Computed values

We ran r2SCAN meta-GGA on GaAl2Cu2NiZrSc2 [Amm2] and found that its D_calc is 5.615 g/cc, its average nearest-neighbour interatomic distance is 2.586 Å, its length of lattice vector a is 3.531 Å, its b-axis length is 11.93 Å, its cell length c is 6.888 Å and its average distance from Al to its 12 nearest neighbors is 2.844 Å.

We ran r2SCAN meta-GGA on W3V2Nb3 [Cmmm] and found that its D_calc is 12.08 g/cc, its average nearest-neighbour interatomic distance is 2.732 Å, its length of lattice vector a is 8.974 Å, its b-axis length is 9.013 Å, its cell length c is 3.169 Å and its average distance from V to its 8 nearest neighbors is 2.751 Å.

When Zr2Sc2Se3S3 [Pm] is calculated with r2SCAN meta-GGA, the D_calc is 4.341 g/cc, the average nearest-neighbour interatomic distance is 2.628 Å, the length of lattice vector a is 6.442 Å, the b-axis length is 6.351 Å, the cell length c is 6.494 Å and the cell angle beta (conventional cell) is 119.3 deg.

We ran r2SCAN meta-GGA on Sn3CSi12 [Fmm2] and found that its D_calc is 3.526 g/cc, its average nearest-neighbour interatomic distance is 2.276 Å, its length of lattice vector a is 7.785 Å, its b-axis length is 7.793 Å, its cell length c is 21.90 Å and its average distance from C to its 4 nearest neighbors is 1.976 Å.

We ran r2SCAN meta-GGA on TiHf5Si6 [C2] and found that its D_calc is 9.265 g/cc, its average nearest-neighbour interatomic distance is 2.536 Å, its length of lattice vector a is 8.267 Å, its b-axis length is 9.733 Å, its cell length c is 5.221 Å and its cell angle beta (conventional cell) is 108.9 deg.

When GaCo4VMn2 [Amm2] is calculated with r2SCAN meta-GGA (remark: doubtful), the D_calc is 8.227 g/cc, the average nearest-neighbour interatomic distance is 2.456 Å, the length of lattice vector a is 5.725 Å, the b-axis length is 5.766 Å, the cell length c is 11.40 Å and the average distance from Mn to its 8 nearest neighbors is 2.484 Å.

When HfTi2Rh4In [C2/m] is calculated with r2SCAN meta-GGA, the D_calc is 10.52 g/cc, the average nearest-neighbour interatomic distance is 2.692 Å, the average distance from Hf to its 8 nearest neighbors is 2.714 Å and the average distance from Ti to its 8 nearest neighbors is 2.752 Å.

When Co6Mn4SiGe [Amm2] is calculated with r2SCAN meta-GGA, the D_calc is 8.181 g/cc, the average nearest-neighbour interatomic distance is 2.418 Å, the length of lattice vector a is 5.650 Å, the b-axis length is 4.004 Å, the cell length c is 12.10 Å and the average distance from Si to its 8 nearest neighbors is 2.418 Å.

We ran r2SCAN meta-GGA on Zn3AuPdNi [I4/mmm] and found that its D_calc is 11.28 g/cc, its average nearest-neighbour interatomic distance is 2.600 Å, its length of lattice vector a is 3.939 Å, its cell length c is 21.19 Å, its average distance from Au to its 13 nearest neighbors is 2.800 Å and its average distance from Pd to its 13 nearest neighbors is 2.796 Å.

When InCeLaGe2 [Cmmm] is calculated with GGA-PBEsol, the D_calc is 7.369 g/cc, the average nearest-neighbour interatomic distance is 2.827 Å, the length of lattice vector a is 10.44 Å, the b-axis length is 10.66 Å, the cell length c is 4.364 Å and the average distance from La to its 15 nearest neighbors is 3.477 Å.

When beta-quartz GeO2 [P6222] is calculated with r2SCAN meta-GGA, the D_calc is 3.527 g/cc, the average nearest-neighbour interatomic distance is 1.731 Å, the length of lattice vector a is 5.373 Å, the cell length c is 5.910 Å and the average distance from Ge to its 4 nearest neighbors is 1.731 Å. In the lab, GeO2 (amorphous) shows a density of 3.65 g/cm³ (293 K).

When NiCoZr4 [Cmme] is calculated with r2SCAN meta-GGA, the D_calc is 7.313 g/cc, the average nearest-neighbour interatomic distance is 2.699 Å, the length of lattice vector a is 5.390 Å, the b-axis length is 9.026 Å, the cell length c is 9.008 Å and the average distance from Zr to its 15 nearest neighbors is 3.152 Å.

When K2AgAuC4 [Pmmm] is calculated with HSE06 hybrid DFT, the D_calc is 3.424 g/cc, the average nearest-neighbour interatomic distance is 1.934 Å, the average distance from Ag to its 2 nearest neighbors is 2.011 Å and the average distance from Au to its 2 nearest neighbors is 1.963 Å.

We ran HSE06+D3 on Sb6Se6Te2S [Cm] and found that its D_calc is 5.894 g/cc, its average nearest-neighbour interatomic distance is 2.783 Å, its length of lattice vector a is 7.007 Å, its b-axis length is 12.14 Å, its cell length c is 10.15 Å and its cell angle beta (conventional cell) is 103.2 deg.

We ran GGA-PBEsol on Ta5TiWCo5 [Cm] (remark: not the ground state) and found that its D_calc is 13.88 g/cc, its average nearest-neighbour interatomic distance is 2.603 Å, its length of lattice vector a is 14.30 Å, its b-axis length is 4.330 Å, its cell length c is 6.117 Å and its cell angle beta (conventional cell) is 115.2 deg.

We ran HSE06 hybrid DFT on GaAlAg4B2S8 [C2] and found that its D_calc is 4.465 g/cc, its average nearest-neighbour interatomic distance is 2.134 Å, its length of lattice vector a is 7.923 Å, its b-axis length is 9.556 Å, its cell length c is 7.922 Å and its cell angle beta (conventional cell) is 90.00 deg.

When Ga2Ti2Y2B [C2/m] is calculated with r2SCAN meta-GGA, the D_calc is 5.012 g/cc, the average nearest-neighbour interatomic distance is 2.407 Å, the length of lattice vector a is 12.00 Å, the b-axis length is 3.858 Å, the cell length c is 7.522 Å and the cell angle beta (conventional cell) is 126.3 deg.

When Al3Cu3Ni3Nb2Ti [Imm2] is calculated with r2SCAN meta-GGA, the D_calc is 7.086 g/cc, the average nearest-neighbour interatomic distance is 2.551 Å, the length of lattice vector a is 4.215 Å, the b-axis length is 12.67 Å, the cell length c is 5.979 Å and the average distance from Ti to its 8 nearest neighbors is 2.546 Å.

We ran r2SCAN meta-GGA on SrYPd2 [Pm] and found that its D_calc is 6.532 g/cc, its average nearest-neighbour interatomic distance is 2.924 Å, its average distance from Y to its 7 nearest neighbors is 3.061 Å and its average distance from Sr to its 7 nearest neighbors is 3.129 Å.

When SnBa4GeO8 [Pm] is calculated with HSE06 hybrid DFT, the D_calc is 5.505 g/cc, the average nearest-neighbour interatomic distance is 2.059 Å, the length of lattice vector a is 5.896 Å, the b-axis length is 8.296 Å, the cell length c is 6.019 Å and the cell angle beta (conventional cell) is 117.1 deg.

We ran r2SCAN meta-GGA on ScTi7As8 [Cm] and found that its D_calc is 5.743 g/cc, its average nearest-neighbour interatomic distance is 2.570 Å, its length of lattice vector a is 25.17 Å, its b-axis length is 3.663 Å, its cell length c is 6.346 Å and its cell angle beta (conventional cell) is 104.6 deg.

When Cu2NiCo [C2/m] is calculated with r2SCAN meta-GGA, the D_calc is 9.091 g/cc, the average nearest-neighbour interatomic distance is 2.407 Å, the length of lattice vector a is 8.221 Å, the b-axis length is 4.914 Å, the cell length c is 5.989 Å and the cell angle beta (conventional cell) is 132.4 deg.

We ran r2SCAN meta-GGA on Ni6Pd6Fe2CoMn [I4mm] and found that its D_calc is 9.901 g/cc, its average nearest-neighbour interatomic distance is 2.534 Å, its length of lattice vector a is 5.306 Å, its cell length c is 14.49 Å, its average distance from Mn to its 12 nearest neighbors is 2.608 Å and its average distance from Co to its 12 nearest neighbors is 2.582 Å.

We ran r2SCAN meta-GGA on TiCu4GeSe6 [Cm] and found that its D_calc is 5.435 g/cc, its average nearest-neighbour interatomic distance is 2.390 Å, its length of lattice vector a is 6.852 Å, its b-axis length is 11.66 Å, its cell length c is 6.832 Å and its cell angle beta (conventional cell) is 108.3 deg.